Q: What does r2SCAN meta-GGA give for Ag<sub>6</sub>GeO<sub>8</sub>S (space group I4<sub>1</sub>/amd, No. 141)?
A: The first-neighbor distance r(S–O) is 1.49 angstrom, the first-neighbor distance r(Ge–O) is 1.76 angstrom and the first-neighbor distance r(Ag–O) is 2.17 angstrom.

Task: estimate the r²SCAN+U result for Mn<sub>4</sub>Y<sub>8</sub>Ba<sub>5</sub>O<sub>21</sub> (space group I4/m, No. 87).
Answer: first-neighbor distance r(Mn–O) 2.03 angstrom, first-neighbor distance r(Y–O) 2.26 angstrom and first-neighbor distance r(Ba–O) 2.64 angstrom

Q: What does r²SCAN+rVV10 give for CuRb<sub>2</sub>Br<sub>2</sub>Cl<sub>2</sub> (space group Cmce, No. 64)?
A: The first-neighbor distance r(Cu–Cl) is 2.26 angstrom, the first-neighbor distance r(Cu–Br) is 2.53 angstrom and the first-neighbor distance r(Rb–Cl) is 3.34 angstrom.

Q: What does r²SCAN+rVV10 give for MgHg2Te3 (space group Cmc21)?
A: The first-neighbor distance r(Mg–Te) is 2.78 angstrom and the first-neighbor distance r(Hg–Te) is 2.82 angstrom.

Task: estimate the r2SCAN meta-GGA result for Al<sub>3</sub>LaSrO<sub>7</sub> (space group Cmm2, No. 35).
Answer: first-neighbor distance r(Al–O) 1.73 angstrom, first-neighbor distance r(La–O) 2.38 angstrom and first-neighbor distance r(Sr–O) 2.55 angstrom

Q: What does r²SCAN+rVV10 give for PaSb<sub>2</sub> (space group P4/nmm, No. 129)?
A: The first-neighbor distance r(Sb–Sb) is 3.05 angstrom and the first-neighbor distance r(Pa–Sb) is 3.14 angstrom.

Q: What does r2SCAN meta-GGA give for HfS2 (space group P21/m)?
A: The first-neighbor distance r(Hf–S) is 2.53 angstrom.

Task: estimate the r²SCAN+rVV10 result for Sr(OH)<sub>2</sub>·H<sub>2</sub>O (space group Pmc2<sub>1</sub>, No. 26).
Answer: first-neighbor distance r(O–H) 0.97 angstrom and first-neighbor distance r(Sr–O) 2.60 angstrom

Task: estimate the r²SCAN+rVV10 result for Er6CoBr10 (space group P-1).
Answer: first-neighbor distance r(Er–Co) 2.46 angstrom and first-neighbor distance r(Er–Br) 2.74 angstrom

Q: What does r2SCAN meta-GGA give for ZnCaOS (space group P6<sub>3</sub>mc, No. 186)?
A: The first-neighbor distance r(Zn–O) is 1.90 angstrom, the first-neighbor distance r(Ca–O) is 2.28 angstrom and the first-neighbor distance r(Zn–S) is 2.35 angstrom.

Task: estimate the r2SCAN meta-GGA result for Zn<sub>2</sub>MgF<sub>6</sub> (space group P4<sub>2</sub>/mnm, No. 136).
Answer: first-neighbor distance r(Mg–F) 1.98 angstrom and first-neighbor distance r(Zn–F) 2.02 angstrom

Q: What does r2SCAN meta-GGA give for YAgF4 (space group P4/mmm)?
A: The first-neighbor distance r(Y–F) is 2.29 angstrom and the first-neighbor distance r(Ag–F) is 2.54 angstrom.

Task: estimate the r2SCAN meta-GGA result for Ca<sub>2</sub>V<sub>2</sub>O<sub>9</sub> (space group C2/c, No. 15).
Answer: first-neighbor distance r(O–O) 1.21 angstrom, first-neighbor distance r(V–O) 1.66 angstrom and first-neighbor distance r(Ca–O) 2.32 angstrom

Task: estimate the r2SCAN meta-GGA result for Al<sub>3</sub>GaMn (space group Imma, No. 74).
Answer: first-neighbor distance r(Al–Al) 2.47 angstrom, first-neighbor distance r(Mn–Al) 2.48 angstrom and first-neighbor distance r(Mn–Ga) 2.49 angstrom

Q: What does r2SCAN meta-GGA give for double perovskite RuGdSr<sub>2</sub>O<sub>6</sub>?
A: The first-neighbor distance r(Ru–O) is 1.96 angstrom, the first-neighbor distance r(Gd–O) is 2.25 angstrom and the first-neighbor distance r(Sr–O) is 2.53 angstrom.

Q: What does r2SCAN meta-GGA give for Sr2GdSbO6 (space group P21/c)?
A: The first-neighbor distance r(Sb–O) is 1.99 angstrom, the first-neighbor distance r(Gd–O) is 2.27 angstrom and the first-neighbor distance r(Sr–O) is 2.53 angstrom.